crystal; symmetry; method; formation energy [eV per atom]
Y₂TeSeF₂; C2/m; PET-MAD-S 1.6 (machine-learned potential); -3.04